ωB97M-V/SMD//B3LYP-D4 run on third transition state of the In-Sb cleavage reaction in the aqueous etching of InSb by HBr (modeled with the InCl2(H2O)-SbH2 cluster), 3 further explicit waters, etchant at 1 mol/L, its parts already together, a path on which the metal first binds the new group; at this point: In-Sb breaks finished: In–Sb(leaving group) Wiberg bond index = 0.19